DFT results

Within r²SCAN + spin-orbit coupling, electrons in MgZrN2 (R-3m) is found to have a peak relaxation-time-normalized power factor at 300 K of 11 ×10¹⁰ W/(m K² s), a peak relaxation-time-normalized power factor at 600 K of 30 ×10¹⁰ W/(m K² s) and a peak relaxation-time-normalized power factor at 900 K of 53 ×10¹⁰ W/(m K² s).